Calculated properties

| Compound | Space group | Case | Method | Remark | Result |
|---|---|---|---|---|---|
| amorphous mixed oxide of indium, gallium and zinc in the atomic proportions 2:1:3 | - | H atom (neighbours Zn at 1.70 Å (which has 3 O), Zn at 1.80 Å (4 O); nearest O at 2.60 and 2.61 Å; H at 1.62 Å) at two interstitial H from a split H2 (charge 0; as one H on metal and a hydroxyl; the metals nearest to either H are Zn at 1.7 Å, Zn at 1.8 Å, Zn at 2.2 Å, In at 2.6 Å and In at 2.8 Å) | HSE06 on r2SCAN geometries | such values missed their lab check, which had only other elements; a learned potential made the glass | ²H C_Q 0.051 MHz; quadrupole asymmetry parameter η 0.36 |
| zinc-blende ZnS | F-43m | Cr on Zn's site, net spin 3 μB at charge +1 and 4 μB at charge 0 | HISS | such barriers missed their lab check, and real ones can be far lower | ΔE_b for hole capture, q = 0 (classical, from potential energy curves along the configuration coordinate) 0.04 eV; hole capture barrier from Marcus theory (initial charge state 0) 0.03 eV |
| one Ni atom adsorbed on Si(111) with each topmost Si atom capped by a single F | - | - | transition-state theory on rev-vdW-DF2 with r2SCAN+rVV10's prefactor | the same calculation in r2SCAN+rVV10 missed its lab check on barriers; it lies within the top layers, so is no ordinary adatom; the saddle lies beneath the surface; an idealized termination | adatom hop rate per path along the easy diffusion direction at 25 °C 4.9e+09 s⁻¹; adatom hop rate per path along the easy diffusion direction at 100 °C 2e+10 s⁻¹; adatom hop rate per path along the easy diffusion direction at 250 °C 9.6e+10 s⁻¹; adatom hop rate per path along the easy diffusion direction at 400 °C 2.3e+11 s⁻¹ |
| hexagonal CdSe | No. 186 | decohesion between adjacent (10-10) planes, wurtzite phase, interplanar distance 2.50 Å at the cut, each surface terminated by Cd and Se | DFT (r2SCAN) | - | unrelaxed separation energy at an opening displacement of 0.15 Å 0.041 J m-2; unrelaxed separation energy at an opening displacement of 0.3 Å 0.135 J m-2; unrelaxed separation energy at an opening displacement of 0.45 Å 0.253 J m-2; unrelaxed separation energy at an opening displacement of 0.51 Å 0.302 J m-2; unrelaxed separation energy at an opening displacement of 0.6 Å 0.376 J m-2; unrelaxed separation energy at an opening displacement of 0.8 Å 0.532 J m-2 |